First-principles data

rev-vdW-DF2//r2SCAN+rVV10 predicts that the reaction [C3H4F3S]* + MoCl5 → Cl* + [C3H4F3S]MoCl4 at a full inhibitor layer of CF3C2H4SH (bound by CF3C2H4SH → C3H4SF3* + ½ H2; 5.6 per nm²), less one molecule per cell, on bare TiN(100) surface (supercell area of 1.78 nm²) (remark: not checked against measurements; other bonds change too) has a reaction energy from the separated reactants to the separated products of -0.20 eV.
transition-state theory on HSE06-D3(BJ)//r2SCAN+rVV10 gives (cyclopentadienyl)tris(dimethylamido)hafnium adsorbed on a full inhibitor layer of 1-hexyne (bound by BuCCH + OH* → C6H9* + H2O; 5.0 per nm²) on amorphous HfO2 with 6.7 OH per nm² (1.19 nm² cell) (remark: not checked against measurements; one patch of a glass that a learned potential made; with estimated vibrations) an Arrhenius E<sub>a</sub> for molecular desorption at 250 °C of 0.71 eV, a log10 of the rate constant for non-dissociative desorption in s⁻¹ at 150 °C of 10.6 and a log10 of the rate constant for non-dissociative desorption in s⁻¹ at 250 °C of 12.3.